First-principles data

Q: What does HSE give for tetragonal VZrTi$_2$Ge$_2$ (P$\bar{4}$m2, tetragonal)?
A: The density of states within about 0.4 eV of the Fermi level is 0.616 states/eV per atom, the highest zone-centre vibration of the computed cell is 349.1 cm⁻¹ and the energy of mixing from TiVGe and TiZrGe in the P4/nmm structure is 44.73 meV/atom.